r2SCAN+rVV10 gives La6Ge3SeS2 (C2/m, monoclinic) (remark: metallic, and in good metals electrons carry most of the heat) a bulk/shear modulus ratio of 1.77, a longitudinal sound velocity v_L of 4.46 km s⁻¹, a shear sound velocity of 2.53 km s⁻¹, a mean acoustic wave velocity of 2.81 km s⁻¹, a θ_Debye of 274 K and a theoretical minimum κ_L of 0.56 W m-1 K-1.

r2SCAN+rVV10 predicts that C5H12O4 (I-4, tetragonal) has a m*_DOS (electrons) of 1.0 m₀, a N_c at 300 K of 2.5e+19 cm^-3, a gap to the next-higher conduction band of 2.63 eV, an effective mass of a hole (m*_h) of 4.3 m₀, a m_h* (DOS) of 10 m₀ and a valence band effective density of states N_v at 300 K of 8.3e+20 cm^-3.